Crystal & System & Method & Remark & Binding energy to the surface (negative if bound) [eV] \\
\hline
GaCl$_{3}$ on an a-SiO$_{2}$ surface with an OH density of 4.1 nm⁻² & molecular adsorption, coverage 0.69 nm⁻² & r2SCAN+rVV10 & this method missed its lab check; one small patch, and a learned potential made the glass; counts from the monomer, though the vapour can be largely dimers; the surface is metastable, as it has a lower form & -1.38 \\